Simulation summary

Q: What does LAK on r²SCAN geometries give for an O atom (bonded to 3 In; to 4 In without the defect; 2.00 Å from the defect) at an O vacancy (charge 0; the missing O was bonded to 3 In; nearest metals In at 2.3 Å, In at 2.3 Å, In at 2.4 Å, In at 2.8 Å and In at 3.2 Å) in amorphous In-Zn oxide (In:Zn = 5:1) (remark: such values missed their lab check; a learned potential made the glass)?
A: The oxygen-17 quadrupolar coupling C_Q is 4.07 MHz.

Task: estimate the LAK on r²SCAN geometries result for an O atom (bonded to 3 In; 3.92 Å from the defect) at interstitial H (charge -1; as a hydroxyl; nearest metals Ga at 2.5 Å, In at 2.5 Å, In at 2.7 Å, In at 2.7 Å and In at 2.8 Å) in a-InGaO (In:Ga = 1:1) (remark: such values missed their lab check; a learned potential made the glass; it may ionize in a larger cell; metals trap two of the electrons, and in HSE06 such forms are almost never as stable as charge +1; includes a lasting rearrangement of the glass).
Answer: oxygen-17 quadrupolar coupling C_Q 6.46 MHz

Task: estimate the LAK on r²SCAN geometries result for an O atom (bonded to 1 In and 3 Zn; 2.72 Å from the defect) at an O vacancy holding one H (charge -1; as H on metal; the missing O was bonded to 2 In and 2 Zn; nearest metals Zn at 1.8 Å, Zn at 2.0 Å, In at 2.3 Å, In at 2.7 Å and Zn at 3.4 Å) in a-InZnO (In:Zn = 1:5) (remark: such values missed their lab check; a learned potential made the glass; it may ionize in a larger cell; metals trap two of the electrons, and in HSE06 such forms are almost never as stable as charge +1).
Answer: oxygen-17 quadrupolar coupling C_Q 2.60 MHz

Q: What does LAK on r²SCAN geometries give for an O atom (bonded to 3 Zn; 3.52 Å from the defect) at an O vacancy holding two H (charge +2; as one H on metal and a hydroxyl; the missing O was bonded to 4 Zn; nearest metals Zn at 1.9 Å, Zn at 1.9 Å, Zn at 2.3 Å, Zn at 2.9 Å and Zn at 3.1 Å) in a-GaZnO (Ga:Zn = 1:5) (remark: such values missed their lab check; a learned potential made the glass)?
A: The oxygen-17 quadrupolar coupling C_Q is 3.81 MHz.

Task: estimate the DFT (r2SCAN) result for an O atom (bonded to 3 Ga at 1.86 to 1.96 Å) (the 2nd highest in coupling of 3 such) in a-GaZnO (Ga:Zn = 5:1) (defect-free, melt-quenched sample 8) (remark: such values missed their lab check; a learned potential made the glass).
Answer: oxygen-17 quadrupolar coupling C_Q 5.93 MHz and ηQ 0.23

Task: estimate the LAK on r²SCAN geometries result for an O atom (bonded to 3 Ga; 3.46 Å from the defect) (the lower in coupling of 2 such) at an O vacancy (charge +2; the missing O was bonded to 3 Ga; nearest metals Ga at 1.6 Å, Ga at 2.0 Å, Ga at 2.1 Å, Ga at 3.6 Å and Ga at 3.6 Å) in am-Ga2O3 (remark: such values missed their lab check; a learned potential made the glass; includes a lasting rearrangement of the glass).
Answer: oxygen-17 quadrupolar coupling C_Q 5.67 MHz

Q: What does LAK on r²SCAN geometries give for an O atom (bonded to 4 In; to 3 In without the defect; 3.82 Å from the defect) at interstitial H (charge -1; as a hydroxyl; nearest metals Zn at 2.6 Å, Zn at 2.6 Å, In at 2.7 Å, In at 2.7 Å and Zn at 3.0 Å) in a-InZnO (In:Zn = 1:1) (remark: such values missed their lab check; a learned potential made the glass; it may ionize in a larger cell; metals trap two of the electrons, and in HSE06 such forms are almost never as stable as charge +1; includes a lasting rearrangement of the glass)?
A: The oxygen-17 quadrupolar coupling C_Q is 3.90 MHz.

Q: What does HSE06 on r²SCAN geometries give for an O atom (bonded to 3 In and 1 Ga; 2.82 Å from the defect) at interstitial H (charge -1; as a hydroxyl; nearest metals Ga at 2.4 Å, In at 2.6 Å, In at 2.7 Å, In at 2.8 Å and In at 2.9 Å) in a-InGaO (In:Ga = 3:1) (remark: such values missed their lab check; a learned potential made the glass; metals trap two of the electrons, and in HSE06 such forms are almost never as stable as charge +1; includes a lasting rearrangement of the glass; the sign means little, as η is near 1)?
A: The oxygen-17 quadrupolar coupling C_Q is -2.00 MHz.

Task: estimate the HSE06 on r²SCAN geometries result for an O atom (bonded to 3 Ga at 1.85 to 2.00 Å) in a-InGaZnO (In:Ga:Zn = 2:3:1) (defect-free, melt-quenched sample 6) (remark: such values missed their lab check; a learned potential made the glass).
Answer: oxygen-17 quadrupolar coupling C_Q 6.01 MHz

Q: What does LAK on r²SCAN geometries give for an O atom (bonded to 4 In; 4.00 Å from the defect) at interstitial H (charge +1; as a hydroxyl; nearest metals In at 2.4 Å, In at 2.4 Å, In at 3.0 Å, Ga at 3.1 Å and Ga at 3.1 Å) in a-InGaO (In:Ga = 2:1) (remark: such values missed their lab check; a learned potential made the glass)?
A: The oxygen-17 quadrupolar coupling C_Q is 3.23 MHz.

Task: estimate the HSE06 on r²SCAN geometries result for an O atom (bonded to 2 In, 1 Ga and 1 Zn; 3.78 Å from the defect) at an O vacancy holding one H (charge +1; as H on metal; the missing O was bonded to 2 Ga; nearest metals Ga at 1.8 Å, Ga at 2.4 Å, Zn at 2.7 Å, Ga at 2.9 Å and Zn at 3.0 Å) in a-InGaZnO (In:Ga:Zn = 1:4:1) (remark: such values missed their lab check; a learned potential made the glass).
Answer: oxygen-17 quadrupolar coupling C_Q -2.45 MHz

Task: estimate the LAK on r²SCAN geometries result for an O atom (bonded to 4 In; 2.99 Å from the defect) at an O vacancy (charge +2; the missing O was bonded to 2 In and 2 Zn; nearest metals Zn at 2.1 Å, In at 2.2 Å, In at 2.6 Å, Zn at 2.8 Å and Zn at 3.1 Å) in a-InGaZnO (In:Ga:Zn = 5:1:6) (remark: such values missed their lab check; a learned potential made the glass).
Answer: oxygen-17 quadrupolar coupling C_Q -3.07 MHz

Q: What does DFT (r2SCAN) give for an O atom (bonded to 1 In, 1 Ga and 1 Zn; 3.58 Å from the defect) at an O vacancy (charge 0; the missing O was bonded to 4 In; nearest metals In at 1.9 Å, In at 2.3 Å, In at 2.6 Å, In at 2.6 Å and In at 2.8 Å) in a-InGaZnO (In:Ga:Zn = 3:1:1) (remark: such values missed their lab check; a learned potential made the glass; it may ionize in a larger cell)?
A: The oxygen-17 quadrupolar coupling C_Q is 4.59 MHz and the ηQ is 0.43.

Task: estimate the DFT (r2SCAN) result for an O atom (bonded to 1 In and 2 Ga at 1.83 to 2.18 Å) (the lower in coupling of 2 such) in a-InGaO (In:Ga = 1:5) (defect-free, melt-quenched sample 6) (remark: such values missed their lab check; a learned potential made the glass).
Answer: oxygen-17 quadrupolar coupling C_Q 5.14 MHz and ηQ 0.62

Task: estimate the HSE06 on r²SCAN geometries result for an O atom (bonded to 3 In; 3.48 Å from the defect) at an O vacancy holding two H (charge 0; as two H on metals; the missing O was bonded to 3 In; nearest metals In at 2.2 Å, In at 2.3 Å, In at 2.4 Å, In at 3.2 Å and In at 3.2 Å) in amorphous In2O3 (remark: such values missed their lab check; a learned potential made the glass; the sign means little, as η is near 1).
Answer: oxygen-17 quadrupolar coupling C_Q 3.40 MHz

Q: What does LAK on r²SCAN geometries give for an O atom (bonded to 2 In and 2 Zn; 2.68 Å from the defect) at an O vacancy with one H 4.2 Å away (charge -1; as H on metal; the missing O was bonded to 2 In, 1 Ga and 1 Zn; the metals nearest to the vacant site are In at 1.6 Å, In at 2.0 Å, Zn at 2.2 Å, Ga at 3.3 Å and Ga at 3.4 Å) in am-InGaZnO4 (remark: such values missed their lab check; a learned potential made the glass; metals trap two of the electrons, and in HSE06 such forms are almost never as stable as charge +1; the sign means little, as η is near 1)?
A: The oxygen-17 quadrupolar coupling C_Q is -2.40 MHz.

Task: estimate the HSE06 on r²SCAN geometries result for an O atom (bonded to 4 Zn; 3.63 Å from the defect) at an O vacancy (charge +2; the missing O was bonded to 1 Ga and 3 Zn; nearest metals Ga at 1.8 Å, Zn at 2.0 Å, Zn at 2.3 Å, Zn at 2.5 Å and Ga at 2.9 Å) in a-InGaZnO (In:Ga:Zn = 1:1:4) (remark: such values missed their lab check; a learned potential made the glass).
Answer: oxygen-17 quadrupolar coupling C_Q 2.20 MHz

Task: estimate the LAK on r²SCAN geometries result for an O atom (bonded to 3 In; 2.54 Å from the defect) at interstitial H (charge -1; as H on metal; nearest metals In at 1.9 Å, In at 2.2 Å, In at 2.7 Å, In at 2.8 Å and Ga at 2.9 Å) in amorphous In-Ga-Zn oxide (In:Ga:Zn = 3:2:1) (remark: such values missed their lab check; a learned potential made the glass; usually not the lowest form at this charge).
Answer: oxygen-17 quadrupolar coupling C_Q 3.94 MHz

Q: What does HSE06 on r²SCAN geometries give for an O atom (bonded to 3 In and 1 Ga; 2.83 Å from the defect) at an O vacancy holding one H (charge -1; as H on metal; the missing O was bonded to 2 In, 1 Ga and 1 Zn; nearest metals In at 2.0 Å, In at 2.2 Å, Zn at 2.5 Å, Ga at 3.0 Å and Zn at 3.1 Å) in a-InGaZnO (In:Ga:Zn = 2:1:3) (remark: such values missed their lab check; a learned potential made the glass; metals trap two of the electrons, and in HSE06 such forms are almost never as stable as charge +1; the sign means little, as η is near 1)?
A: The oxygen-17 quadrupolar coupling C_Q is 3.17 MHz.

Q: What does DFT (r2SCAN) give for an O atom (bonded to 1 Ga and 2 Zn; 3.26 Å from the defect) at an O vacancy (charge 0; the missing O was bonded to 2 In and 1 Zn; nearest metals In at 1.8 Å, Zn at 2.0 Å, In at 2.1 Å, In at 3.5 Å and Ga at 3.5 Å) in a-InGaZnO (In:Ga:Zn = 4:2:3) (remark: such values missed their lab check; a learned potential made the glass)?
A: The oxygen-17 quadrupolar coupling C_Q is 4.29 MHz and the ηQ is 0.31.

Task: estimate the LAK on r²SCAN geometries result for an O atom (bonded to 4 In; 2.47 Å from the defect) at an O vacancy (charge +2; the missing O was bonded to 4 In; nearest metals In at 2.1 Å, In at 2.2 Å, In at 2.5 Å, In at 2.7 Å and In at 3.0 Å) in a-InGaZnO (In:Ga:Zn = 10:1:1) (remark: such values missed their lab check; a learned potential made the glass; includes a lasting rearrangement of the glass).
Answer: oxygen-17 quadrupolar coupling C_Q -1.24 MHz

Task: estimate the HSE06 on r²SCAN geometries result for an O atom (bonded to 1 In and 2 Ga; 2.33 Å from the defect) at interstitial H (charge -1; as H on metal; nearest metals Ga at 1.7 Å, In at 1.9 Å, In at 2.4 Å, Ga at 2.9 Å and Ga at 3.4 Å) in a-InGaO (In:Ga = 1:2) (remark: such values missed their lab check; a learned potential made the glass; usually not the lowest form at this charge).
Answer: oxygen-17 quadrupolar coupling C_Q 5.47 MHz

Task: estimate the LAK on r²SCAN geometries result for an O atom (bonded to 2 Ga and 1 Zn; 3.97 Å from the defect) at an O vacancy (charge +2; the missing O was bonded to 2 Ga and 2 Zn; nearest metals Ga at 2.1 Å, Ga at 2.3 Å, Zn at 2.4 Å, Zn at 2.7 Å and Ga at 3.6 Å) in a-GaZnO (Ga:Zn = 2:1) (remark: such values missed their lab check; a learned potential made the glass).
Answer: oxygen-17 quadrupolar coupling C_Q 4.27 MHz

Task: estimate the HSE06 on r²SCAN geometries result for an O atom (bonded to 2 Ga and 1 Zn; 2.95 Å from the defect) at an O vacancy holding two H (charge 0; as two H on metals; the missing O was bonded to 1 Ga and 2 Zn; nearest metals Ga at 1.8 Å, Zn at 2.0 Å, Zn at 2.1 Å, Zn at 2.8 Å and Zn at 3.7 Å) in a-GaZnO (Ga:Zn = 1:1) (remark: such values missed their lab check; a learned potential made the glass; the sign means little, as η is near 1).
Answer: oxygen-17 quadrupolar coupling C_Q 5.40 MHz